First-principles data

Task: estimate the r2SCAN with HSE06 band edges result for a Tc₃Al/a-Al₂O₃ gate stack (remark: a learned potential made the glass; doubtful).
Answer: ΦBp 4.243 eV

Task: estimate the r2SCAN with HSE06 band edges result for a Zn₃Pt/a-HfO₂ gate stack (remark: a learned potential made the glass; doubtful).
Answer: ΦBp 3.852 eV

Task: estimate the r2SCAN with HSE06 band edges result for a RhRu/a-SiO₂ gate stack (remark: a learned potential made the glass; doubtful).
Answer: ΦBp 4.911 eV

Q: What does r2SCAN+rVV10 with HSE06 band edges give for Pnma IrSi(101) on Fm-3m PbS(100) (remark: this method failed a lab check: a barrier's change between two metals on one substrate)?
A: The ΦBp is 0.22 eV.

Q: What does r2SCAN with HSE06 band edges give for a crystalline Be/a-ZrO₂ gate stack, with 4.5 interfacial O atoms per nm² (remark: a learned potential made the glass; doubtful)?
A: The ΦBp is 4.121 eV.

Q: What does r2SCAN with HSE06 band edges give for a HfV/a-HfO₂ gate stack (remark: a learned potential made the glass; doubtful)?
A: The ΦBp is 4.247 eV.

Task: estimate the r2SCAN with HSE06 band edges result for a crystalline V₃NbN₄/a-ZrO₂ gate stack (remark: a learned potential made the glass; doubtful).
Answer: ΦBp 4.148 eV

Q: What does r2SCAN with HSE06 band edges give for crystalline Ir3W on amorphous Al2O3 with 7 O/nm² between them (remark: a learned potential made the glass; doubtful)?
A: The ΦBp is 2.30 eV.

Task: estimate the r2SCAN+rVV10 with HSE06 band edges result for P63/mmc Dy(0001) on R-3m Bi2Se3(0001) (remark: this method failed a lab check: a barrier's change between two metals on one substrate; 4f levels left out).
Answer: ΦBp 1.01 eV

Q: What does r2SCAN with HSE06 band edges give for a HfMn/a-Al₂O₃ gate stack (remark: a learned potential made the glass; doubtful)?
A: The ΦBp is 4.879 eV.

Task: estimate the r2SCAN with HSE06 band edges result for Hf3Mo on amorphous Al2O3 (remark: a learned potential made the glass; doubtful).
Answer: ΦBp 4.679 eV

Task: estimate the r2SCAN with HSE06 band edges result for a Ni₃Si/a-HfO₂ gate stack (remark: a learned potential made the glass; doubtful).
Answer: ΦBp 3.676 eV

Task: estimate the r2SCAN with HSE06 band edges result for a Cu₃Fe/a-ZrO₂ gate stack (remark: a learned potential made the glass; doubtful).
Answer: ΦBp 3.835 eV

Task: estimate the r2SCAN with HSE06 band edges result for a crystalline NbTc/a-ZrO₂ gate stack, with 4.5 interfacial O atoms per nm² (remark: a learned potential made the glass; doubtful).
Answer: ΦBp 3.76 eV

Task: estimate the r2SCAN with HSE06 band edges result for a largely disordered SrZr/a-HfO₂ gate stack, with 7 interfacial O atoms per nm² (remark: a learned potential made the glass; doubtful).
Answer: ΦBp 4.714 eV

Task: estimate the r2SCAN with hybrid band edges result for a film of a-La₀.₇Ca₀.₃O₁.₃₅ on GaN (remark: a learned potential made the glass).
Answer: valence band offset (barrier for holes from GaN into La₀.₇Ca₀.₃O₁.₃₅) 0.286 eV

Q: What does r2SCAN with HSE06 band edges give for a crystalline HfN/a-Al₂O₃ gate stack (remark: a learned potential made the glass; doubtful)?
A: The ΦBp is 2.835 eV.

Task: estimate the r2SCAN with HSE06 band edges result for Sr3Co on amorphous Al2O3 (remark: a learned potential made the glass; doubtful).
Answer: ΦBp 5.146 eV

Q: What does r2SCAN with hybrid band edges give for amorphous Hf0.9Ta0.1O1.49N0.37 on GaN (remark: a learned potential made the glass)?
A: The valence band offset (barrier for holes from GaN into Hf₀.₉Ta₀.₁O₁.₄₉N₀.₃₇) is 0.431 eV.

Task: estimate the r2SCAN with HSE06 band edges result for a crystalline AlTi/a-Al₂O₃ gate stack, with 4.5 interfacial O atoms per nm² (remark: a learned potential made the glass; doubtful).
Answer: ΦBp 4.804 eV

Task: estimate the r2SCAN with HSE06 band edges result for a crystalline HfTi/a-Al₂O₃ gate stack, with 7 interfacial O atoms per nm² (remark: a learned potential made the glass; doubtful).
Answer: ΦBp 4.94 eV

Q: What does r2SCAN with HSE06 band edges give for a Ta₃Pd/a-SiO₂ gate stack (remark: a learned potential made the glass; doubtful)?
A: The ΦBp is 5.102 eV.

Task: estimate the r2SCAN with HSE06 band edges result for a crystalline MoZrN₂/a-HfO₂ gate stack, with 4.5 interfacial O atoms per nm² (remark: a learned potential made the glass; doubtful).
Answer: ΦBp 3.136 eV

Task: estimate the r2SCAN with HSE06 band edges result for a crystalline Ti₃ZrN₄/a-Al₂O₃ gate stack, with 2 interfacial O atoms per nm² (remark: a learned potential made the glass; doubtful).
Answer: ΦBp 4.245 eV